A (1 1 0)-oriented surface of Y$_{15}$CrAu$_{16}$ in Fm$\bar{3}$m was studied in DFT (r2SCAN), where its surface energy γ equals 1.06 J m⁻². A (1 0 0)-oriented surface of Ag$_{3}$BiSe$_{4}$ in C2/m was studied in DFT (r2SCAN), where its surface energy γ equals 0.39 J m⁻². The (31-1) surface of Hf2Zr2N3 in C2/m was studied in r2SCAN+rVV10, where its surface energy γ equals 1.91 J m⁻². Within DFT (r2SCAN), a (1 1 1)-oriented surface of Cu$_{24}$Al$_{5}$ in I$\bar{4}$3m is found to have a surface energy γ of 1.66 J m⁻². Within DFT (r2SCAN), a (0 0 1)-oriented surface of Sr$_{3}$Mg$_{2}$O$_{5}$ in Immm is found to have a surface energy γ of 0.78 J m⁻². Within DFT (r2SCAN), a (1 1 0)-oriented surface of MgCd$_{2}$Se$_{2}$S in Cmc2$_{1}$ is found to have a surface energy γ of 0.40 J m⁻². Within r2SCAN+rVV10, a (11$\bar{2}$0)-oriented surface of MgInPSe in R3m is found to have a surface energy γ of 0.75 J m⁻². The (105) surface of Nb2Al3 in I4/mmm was studied in DFT (r2SCAN), where its surface energy γ equals 1.47 J m⁻². The (100) surface of BaCu2SnSe4 in Ama2 was studied in DFT (r2SCAN), where its surface energy γ equals 0.45 J m⁻². A (1 0 1)-oriented surface of SrAu$_{4}$Cd$_{2}$ in I4/mmm was studied in DFT (r2SCAN), where its surface energy γ equals 0.82 J m⁻². A (0 1 1)-oriented surface of KHo$_{2}$CuSe$_{4}$ in Cmcm was studied in r2SCAN+rVV10, where its surface energy γ equals 0.70 J m⁻². Within DFT (r2SCAN), the (10-1) surface of SrP2 in P21/c is found to have a surface energy γ of 0.71 J m⁻². Within r2SCAN+rVV10, the (001) surface of C4P2F12 in P-1 is found to have a surface energy γ of 0.09 J m⁻². A (1 0 0)-oriented surface of PaFeAl in C2/m (NM calculation) was studied in DFT (r2SCAN), where its surface energy γ equals 1.45 J m⁻². A (1 1 4)-oriented surface of Cu$_{2}$BeGeTe$_{4}$ in I$\bar{4}$ was studied in r2SCAN+rVV10 (remark: may be polar), where its surface energy γ equals 0.61 J m⁻². A (10$\bar{1}$0)-oriented surface of Sc$_{2}$InN in P6$_{3}$/mmc was studied in DFT (PBEsol), where its surface energy γ equals 1.30 J m⁻². Within DFT (r2SCAN), a (21$\bar{3}$7)-oriented surface of Fe$_{6}$Ga in R$\bar{3}$m is found to have a surface energy γ of 2.40 J m⁻². The (01-11) surface of CaZn2N2 in P-3m1 was studied in DFT (r2SCAN), where its surface energy γ equals 1.17 J m⁻². Within r2SCAN+rVV10, the (02-21) surface of P4O9 in R-3c is found to have a surface energy γ of 0.26 J m⁻². A (10$\bar{1}$7)-oriented surface of Mg$_{3}$MoO$_{6}$ in R3 was studied in r2SCAN+U, where its surface energy γ equals 1.13 J m⁻². The (011) surface of Y5In2O2 in Imma was studied in DFT (r2SCAN), where its surface energy γ equals 0.92 J m⁻². Within DFT (r2SCAN), a (1 0 0)-oriented surface of SrTi$_{5}$O$_{11}$ in P2$_{1}$/c is found to have a surface energy γ of 1.02 J m⁻². A (2 1 0)-oriented surface of G-phase Mg$_{6}$Ni$_{16}$Si$_{7}$ (NM calculation) was studied in DFT (r2SCAN), where its surface energy γ equals 2.05 J m⁻². Within DFT (r2SCAN), a (2 1 1)-oriented surface of NdMn$_{3}$V$_{4}$O$_{12}$ in Im$\bar{3}$ is found to have a surface energy γ of 1.40 J m⁻².